First-principles data

When one adsorbed Rh atom at an A-type step (square microfacet) of Rh(111) with an alternating Rh–Ti step edge is calculated with RPBE (remark: the same calculation in r2SCAN+rVV10 missed its lab check on barriers; relaxed in another spin state, of nearly the same energy; the added element's arrangement is assumed), the hopping activation energy on the upper side of the step, on the terrace is 0.214 eV, the Schwoebel barrier for hopping over the step edge (descent saddle less terrace saddle) is -0.121 eV and the Ehrlich–Schwoebel barrier for exchange (step-descent saddle energy minus terrace saddle energy) is -0.625 eV. When a single In adatom at a close-packed step on the Au(100) surface is calculated with RPBE (remark: the same calculation in r2SCAN+rVV10 missed its lab check on barriers), the hopping activation energy on the upper side of the step, on the terrace is 0.296 eV, the step-edge diffusion barrier (hopping along the step's foot) is 0.210 eV, the downhill hopping barrier across the step, from the upper edge is 0.337 eV, the Schwoebel barrier for hopping over the step edge (descent saddle less terrace saddle) is 0.074 eV, the push-out barrier for step descent, from the upper edge is 0.356 eV and the Ehrlich–Schwoebel barrier for exchange (step-descent saddle energy minus terrace saddle energy) is 0.093 eV. We ran r²SCAN+rVV10 on a single Mg adatom at a close-packed step on the Cu(100) surface (remark: this method missed its lab check on barriers) and found that its hopping activation energy on the upper side of the step, on the terrace is 0.302 eV, its step-edge diffusion barrier (hopping along the step's foot) is 0.205 eV, its downhill hopping barrier across the step, from the upper edge is 0.546 eV, its Schwoebel barrier for hopping over the step edge (descent saddle less terrace saddle) is 0.389 eV, its push-out barrier for step descent, from the upper edge is 0.637 eV and its Ehrlich–Schwoebel barrier for exchange (step-descent saddle energy minus terrace saddle energy) is 0.481 eV. When a single Sn adatom at a B step (with a triangular microfacet) of Hf(0001) is calculated with PBEsol (remark: the same calculation in r2SCAN+rVV10 missed its lab check on barriers), the hopping activation energy on the upper side of the step, on the terrace is 0.231 eV, the step-edge diffusion barrier (hopping along the step's foot) is 0.272 eV, the downhill hopping barrier across the step, from the upper edge is 0.947 eV, the Schwoebel barrier for hopping over the step edge (descent saddle less terrace saddle) is 0.768 eV, the push-out barrier for step descent, from the upper edge is 0.145 eV and the Ehrlich–Schwoebel barrier for exchange (step-descent saddle energy minus terrace saddle energy) is -0.034 eV. When a single hafnium adatom at an A-type step, with its square microfacet, on Ag(111) is calculated with r²SCAN+rVV10 (remark: this method missed its lab check on barriers; the adatom is metastable, as it's lower once it enters or rearranges the surface), the hopping activation energy on the upper side of the step, on the terrace is 0.082 eV, the step-edge diffusion barrier (hopping along the step's foot) is 0.362 eV, the downhill hopping barrier across the step, from the upper edge is 0.751 eV, the Schwoebel barrier for hopping over the step edge (descent saddle less terrace saddle) is 0.754 eV, the push-out barrier for step descent, from the upper edge is 0.012 eV and the Ehrlich–Schwoebel barrier for exchange (step-descent saddle energy minus terrace saddle energy) is 0.014 eV. When a single Co adatom at an A step (with a square microfacet) of Mg(0001) is calculated with RPBE (remark: the same calculation in r2SCAN+rVV10 missed its lab check on barriers; the adatom is metastable, as it's lower once it enters or rearranges the surface), the hopping activation energy on the upper side of the step, on the terrace is 0.072 eV, the step-edge diffusion barrier (hopping along the step's foot) is 0.544 eV, the downhill hopping barrier across the step, from the upper edge is 0.417 eV, the Schwoebel barrier for hopping over the step edge (descent saddle less terrace saddle) is 0.236 eV, the push-out barrier for step descent, from the upper edge is 0.016 eV and the Ehrlich–Schwoebel barrier for exchange (step-descent saddle energy minus terrace saddle energy) is -0.165 eV. When a single Ag adatom at a B step (with a triangular microfacet) of Al(111) is calculated with RPBE (remark: the same calculation in r2SCAN+rVV10 missed its lab check on barriers), the hopping activation energy on the upper side of the step, on the terrace is 0.064 eV, the step-edge diffusion barrier (hopping along the step's foot) is 0.367 eV, the downhill hopping barrier across the step, from the upper edge is 0.116 eV, the Schwoebel barrier for hopping over the step edge (descent saddle less terrace saddle) is 0.001 eV, the push-out barrier for step descent, from the upper edge is 0.121 eV and the Ehrlich–Schwoebel barrier for exchange (step-descent saddle energy minus terrace saddle energy) is 0.006 eV. When a single Pd adatom at a close-packed step on the V(110) surface is calculated with RPBE (remark: the same calculation in r2SCAN+rVV10 missed its lab check on barriers; the program warned about an electronic state), the hopping activation energy on the upper side of the step, on the terrace is 0.330 eV, the step-edge diffusion barrier (hopping along the step's foot) is 0.325 eV, the Schwoebel barrier for hopping over the step edge (descent saddle less terrace saddle) is 0.847 eV, the push-out barrier for step descent, from the upper edge is 0.425 eV and the Ehrlich–Schwoebel barrier for exchange (step-descent saddle energy minus terrace saddle energy) is 0.227 eV. We ran PBEsol on a single Fe atom adsorbed at the B step edge (triangular microfacet) of Ru(0001) (remark: the same calculation in r2SCAN+rVV10 missed its lab check on barriers) and found that its hopping activation energy on the upper side of the step, on the terrace is 0.304 eV, its step-edge diffusion barrier (hopping along the step's foot) is 0.528 eV, its downhill hopping barrier across the step, from the upper edge is 0.708 eV, its Schwoebel barrier for hopping over the step edge (descent saddle less terrace saddle) is 0.555 eV, its push-out barrier for step descent, from the upper edge is 0.821 eV and its Ehrlich–Schwoebel barrier for exchange (step-descent saddle energy minus terrace saddle energy) is 0.668 eV. When a single Pd adatom at a close-packed step on the Pt(100) surface is calculated with r²SCAN+rVV10 (remark: this method missed its lab check on barriers; the program warned about an electronic state), the hopping activation energy on the upper side of the step, on the terrace is 0.850 eV, the step-edge diffusion barrier (hopping along the step's foot) is 0.539 eV, the downhill hopping barrier across the step, from the upper edge is 1.058 eV, the Schwoebel barrier for hopping over the step edge (descent saddle less terrace saddle) is 0.199 eV, the push-out barrier for step descent, from the upper edge is 1.180 eV and the Ehrlich–Schwoebel barrier for exchange (step-descent saddle energy minus terrace saddle energy) is 0.321 eV. When a single Ag atom adsorbed at the B step edge (triangular microfacet) of Zr(0001) is calculated with RPBE (remark: the same calculation in r2SCAN+rVV10 missed its lab check on barriers; the program warned about an electronic state; the slab's magnetism may be an artefact), the hopping activation energy on the upper side of the step, on the terrace is 0.056 eV, the step-edge diffusion barrier (hopping along the step's foot) is 0.282 eV, the downhill hopping barrier across the step, from the upper edge is 0.514 eV, the Schwoebel barrier for hopping over the step edge (descent saddle less terrace saddle) is 0.512 eV, the push-out barrier for step descent, from the upper edge is 0.497 eV and the Ehrlich–Schwoebel barrier for exchange (step-descent saddle energy minus terrace saddle energy) is 0.495 eV. We ran r²SCAN+rVV10 on a single titanium adatom at an A-type step, with its square microfacet, on Re(0001) (remark: this method missed its lab check on barriers) and found that its hopping activation energy on the upper side of the step, on the terrace is 0.100 eV, its step-edge diffusion barrier (hopping along the step's foot) is 0.325 eV, its downhill hopping barrier across the step, from the upper edge is 0.696 eV, its Schwoebel barrier for hopping over the step edge (descent saddle less terrace saddle) is 0.828 eV, its push-out barrier for step descent, from the upper edge is 0.840 eV and its Ehrlich–Schwoebel barrier for exchange (step-descent saddle energy minus terrace saddle energy) is 0.971 eV.